Computed values

With HSE06 on r²SCAN+rVV10 geometries, we obtain for tetragonal ZrO2:Y,V (P42/nmc, 3.12% Y and 3.12% V relative to all cations) (zero stress, one Zr30YVO64 special quasirandom structure (SQS)) (remark: not checked against measurements) a theoretical E_gap (counting any defect levels) of 4.13 eV.
Calculations on ZrO2:(Zn,W) in the polar Pca2₁ phase, on 3.12% and 3.12% of cation sites respectively (no applied stress, one quasirandom Zr30ZnWO64 supercell, lowest-energy route found for polarity inversion of 32 f.u., path unconstrained) with HSE06 on r²SCAN+rVV10 geometries yield a theoretical E_gap (at the transition state) of 4.49 eV.
With HSE06 on r²SCAN+rVV10 geometries, we obtain for rutile-phase TiO2 containing 1 B and 1 Ta in place of Ti atoms per 16 formula units (most stable of the configurations tested, unstressed, P1 space group) (remark: not checked against measurements; the rutile cell can't hold a distortion that may lower it) a theoretical E_gap of 3.54 eV.
Calculations on polar orthorhombic (Pca21) HfO2 with Mg on 6.25% of the cation sites and compensating vacancies on 3.12% of the O sites ((001) film at -2% biaxial strain, one quasi-random Hf30Mg2O62 cell) with r²SCAN+rVV10 (remark: not checked against measurements) yield a theoretical E_gap (counting any defect levels) of 4.36 eV.
With HSE06 on r²SCAN+rVV10 geometries, we obtain for P21/c Hf0.25Zr0.75O2 with 6.25% of the cations replaced by Ti (zero stress, one Zr23Hf7Ti2O64 special quasirandom structure (SQS)) (remark: not checked against measurements) a theoretical E_gap (counting any defect levels) of 4.64 eV.
With DD-PBE0 on r²SCAN+rVV10 geometries, we obtain for Gd-substituted SrHfO3 perovskite (2 Gd replacing Sr, 1 Sr vacancy, 8-f.u. cell) (lowest in energy of the configurations tested, no applied stress, space group Pm) (remark: not checked against measurements; 4f levels left out) a theoretical E_gap of 6.45 eV.
Calculations on layered hexagonal GaN doped with 8.33 cat% In, held flat (+3% biaxial strain relative to the wurtzite phase's (0001) plane, one Ga44In4N48 SQS cell) with r2SCAN meta-GGA (remark: the same calculation in HSE06 missed its lab check) yield a theoretical E_gap (counting any defect levels) of 1.73 eV.
Calculations on layered hexagonal phase of AlN with zirconium on 6.25% of the cation sites and a compensating cation-vacancy concentration of 2.08% of those sites, constrained to stay flat (-3% biaxial strain relative to the wurtzite phase's (0001) plane, one Al44Zr3N48 SQS cell) with r²SCAN+rVV10 (remark: the same calculation in HSE06 missed its lab check) yield a theoretical E_gap (counting any defect levels) of 2.90 eV.
Calculations on (Al, W) co-doped monoclinic ZrO2 (P21/c) with 12.5% Al and 6.25% W on the cation sites (zero stress, one Zr26Al4W2O64 special quasirandom structure (SQS)) with HSE06 on r²SCAN+rVV10 geometries (remark: not checked against measurements) yield a theoretical E_gap (counting any defect levels) of 4.07 eV.
With HSE06 on r²SCAN+rVV10 geometries, we obtain for non-polar orthorhombic (Pbcn) HfO2 with Sc on 6.25% of the cation sites and V on 6.25% of the cation sites (stress-free, one quasi-random Hf28Sc2V2O64 cell) (remark: not checked against measurements) a theoretical E_gap (counting any defect levels) of 3.62 eV.
With HSE06 on r²SCAN+rVV10 geometries, we obtain for polar orthorhombic (Pca21) Hf0.5Zr0.5O2 with Ba on 3.12% of the cation sites and compensating vacancies on 1.56% of the O sites ((111) film at +3% biaxial strain, one quasi-random Zr16Hf15BaO63 cell, uniform polarization reversal with the polar and spacer layers swapping roles) a theoretical E_gap (at the transition state) of 5.43 eV.
With DFT-LDA, we obtain for monoclinic (P21/c) Hf0.5Zr0.5O2 where La occupies 3.12% of the cation sites and H occupies 1.56% of the anion sites (zero stress, one Zr16Hf15LaO63H special quasirandom structure (SQS)) (remark: not checked against measurements) a theoretical E_gap (counting any defect levels) of 3.73 eV.
With HSE06 on r²SCAN+rVV10 geometries, we obtain for antipolar orthorhombic (Pbca) HfO2 with N on 1.56% of the anion sites and H on 1.56% of the anion sites (Hf32O62NH cell at its equilibrium lattice parameters) (remark: not checked against measurements) a theoretical E_gap (counting any defect levels) of 5.32 eV.
With r²SCAN+rVV10, we obtain for polar orthorhombic (Pca21) ZrO2 with Ce on 12.5% of the cation sites (+2% biaxial strain relative to the polar phase's (111) plane, lowest-energy orientation for this phase, one Zr28Ce4O64 SQS cell) (remark: not checked against measurements) a theoretical E_gap (counting any defect levels) of 2.23 eV.
Calculations on zb-AlN:Ga,La with Ga on 16.7% and La on 16.7% of cation sites (zero stress, one Al32Ga8La8N48 special quasirandom structure (SQS)) with r²SCAN+rVV10 (remark: the same calculation in HSE06 missed its lab check) yield a theoretical E_gap (counting any defect levels) of 2.59 eV.
Calculations on tetragonal ZrO2:Mg,Nb (P42/nmc, 3.12% Mg and 6.25% Nb relative to all cations) (zero stress, one Zr29Nb2MgO64 special quasirandom structure (SQS)) with r2SCAN meta-GGA (remark: not checked against measurements) yield a theoretical E_gap (counting any defect levels) of 3.87 eV.